Computed values

- WSe2, recoiling Se atom, 2H polytype, bonded to 3 W, 150-atom cell at 0 K, at r2SCAN+rVV10's lattice, kicked about 3° off the line of one of its bonds, away from that neighbour, 98° from pointing at a bonded neighbour, 133° from the c axis, on a line that passes 2.3 Å from the Se atom 3.0 Å ahead: r2SCAN molecular dynamics (remark: not checked against measurements; from the kinematics of one head-on collision with a free atom) minimum incident Xe ion energy to transfer the threshold displacement energy (any surviving defect) 11.1 eV, E_min of electrons to transfer Ed (any surviving defect) 291 keV
- a-In-Ga-Zn-O (In:Ga:Zn = 1:1:2) containing an O_i defect, per-site values, averaged: HSE06 (relaxed in HSE06) (remark: a learned potential made the glass; not checked against measurements; it may sooner change its charge at some sites; a lower hop is often missed) lowest single-hop barrier (charge -2, the spare oxide ion moves on) 0.90 eV
- gaseous SiCpH3, name: (cyclopentadienyl)silane: binary-encounter-Bethe (BEB) theory on Hartree-Fock orbitals with an ωB97M-V threshold (remark: this method missed its lab check) maximum total electron ionization cross section σ_max 15.0 Å²
- MoO2Cl2 adsorbed on AlN(10-10), with one NH2 on each top Al and one H on each top N, coverage 1.08 per nm², intact: ωB97M-V//r2SCAN+rVV10 (remark: not checked against measurements) adsorption energy (negative if bound) -1.68 eV
- B- and P-doped silica glass with B:P:Si = 3:2:14 (simulated as Si₂₈B₆P₄O₇₅), reaction Si-O + H2S → Si-SH + H-O of one molecule with one Si-O bond, representative scissile bond of 1.62 Å, attacked Si center 4-fold coordinated by O, departing O 2-fold by Si with a bond angle of 136°: r2SCAN on r2SCAN+rVV10 geometries (remark: the same calculation in r2SCAN+rVV10 missed its lab check on reaction energies; the glass is a bond-switching model) overall reaction energy from the free gas molecule and guest-free glass to the product (negative if downhill) 1.55 eV
- 2H-WSe₂ (P63/mmc) substitutionally doped with technetium to 6.7×10²⁰ cm⁻³ (4.17% of the tungsten sites), bulk layered crystal, periodic array of neutral dopants, at the undoped r2SCAN+rVV10 lattice, site symmetry mm2: r2SCAN+rVV10 (remark: not checked against measurements; another form is close in energy, and other methods may prefer it) mean Tc nearest-neighbour bond length 2.513 Å, shortest bond length around Tc 2.474 Å, longest Tc nearest-neighbor bond length 2.532 Å, Tc off-centering distance 0.15 Å, net magnetic moment per dopant 0.99 μ_B, average nearest-neighbor distance of the replaced atom in the undoped crystal 2.533 Å
- Ti substituting for W at the coincidence interface of tetragonal WSi₂(110) with Si-terminated 3C-SiC(111), one solute atom per 0.71 nm², with SiC strained -1.7% and -2.5% to fit a 4:9 surface-cell match at 0.2° rotation: RPBE (remark: the same calculation in r2SCAN missed its lab check; an idealized interface, with no sites tried inside the SiC; includes a transfer of charge that parted faces wouldn't have) Rice-Wang change in cleavage work per impurity atom (negative when embrittling), impurity left on the SiC side of the cleaved interface 1.22 eV
- amorphous GaZnO_x (Ga/Zn = 1/1), O atom (neighbours Ga at 1.88 Å (which has 4 O), Zn at 2.01 Å (4 O), Zn at 2.04 Å (4 O), Zn at 2.07 Å (4 O); 3.14 Å from the defect) at an O vacancy (charge +2; the missing O was bonded to 2 Ga and 1 Zn; nearest metals Ga at 3.0 Å, Zn at 3.0 Å, Ga at 3.0 Å, Ga at 3.0 Å and Ga at 3.7 Å): HSE06 ΔSCF on r2SCAN geometries (remark: not checked against measurements; a learned potential made the glass; includes a lasting rearrangement of the glass; without the cell's charged background, about 0.2 eV higher per unit of positive charge) O 1s core-level shift (CLS) from the mean O binding energy in the pristine film 0.50 eV
- O₂ on hydroxylated MgO(111) (13.1 μ-OH per nm²), coverage 1.09 × 10¹⁴ cm⁻², molecular state: r2SCAN+rVV10 (remark: the gap nearly closes, so it's sensitive to the cell and method) net Bader charge of the adsorbate -0.04 e, VL shift upon adsorption 0.15 eV, absolute Hirshfeld spin moment of the adsorbate 1.94 μ_B
- MgF₂(110) slab, ligand transfer F* + BCl3 → Cl* + BFCl2, which hands Cl to a top Mg atom (originally bonded to 5 F), cell area 1.58 nm²: HSE06-D3(BJ)//r2SCAN+rVV10 (remark: not checked against measurements; the ligand ends on another atom) reaction energy from the deepest bound state found to the separated products 0.97 eV
- a-In₂O₃, O atom (neighbours In at 2.08 Å (which has 4 O), In at 2.11 Å (5 O), In at 2.17 Å (6 O)), pristine, quenched model 7: LAK ΔSCF on r2SCAN geometries (remark: not checked against measurements; a learned potential made the glass) O 1s core-level shift (CLS) from the mean O binding energy in the pristine film -0.24 eV
- polar orthorhombic (Pca21) HfO2 with Al on 6.25% of the cation sites and Ta on 6.25% of the cation sites, clamped to the polar phase's (001) plane at -2% biaxial strain, in its own lowest orientation, one quasi-random Hf28Al2Ta2O64 cell: r2SCAN+rVV10 mean Bader charge on Al atoms 2.60 e, mean Bader charge on Hf atoms 2.73 e, mean Bader charge on Ta atoms 3.04 e, mean Bader charge on O atoms -1.37 e
- amorphous InGaO_x (In/Ga = 1/5), O atom (bonded to 1 In and 2 Ga at 1.83 to 2.19 Å), pristine, quenched model 6: HSE06 on r2SCAN geometries (remark: such values missed their lab check; a learned potential made the glass) ¹⁷O C_Q 6.10 MHz
- orthorhombic Si₂CN₄ [Aea2], substitutional Bi impurity at the C site (Bi_{C}): hybrid DFT (HSE06) (remark: spin-orbit coupling matters here, and is left out; the carriers may be the host's own; a charge may not be stable; the host's gap may be too narrow; this method missed its lab check) E(2-/1-) - E_VBM 4.69 eV, E_CBM - E(2-/1-) 1.09 eV, E(3-/2-) - E_VBM 5.09 eV, E_CBM - E(3-/2-) 0.70 eV
- α-cristobalite SiO2(101) with 4.9 single silanols per nm², band of the C-C stretch of CH bonded to two C and Ru (mixed with the bend of CH bonded to two C and Ru; scissor of CH2 bonded to two C; the higher in wavenumber of 2 such; one mode per cell) at the reacting site after the step Ru(chd)(CO)3 → Ru(chd)(CO)2* + CO (chd = 1,3-cyclohexadiene), 1.6 nm² cell: rev-vdW-DF2 (remark: the product may have lower forms) mean bond length ⟨r⟩ of the stretching bonds 1.421 Å
- post-reactive complex in the gas-phase reaction of Rh(CH₂CHCH₂)₃ with CH₃SH to give Rh(CH₂CHCH₂)₂(CH₃S) and CH₃CHCH₂, singlet state: r2SCAN-D4//ωB97X-D3(BJ) (remark: not checked against measurements) H − H(separated reactants) at 298 K -65.0 kJ mol⁻¹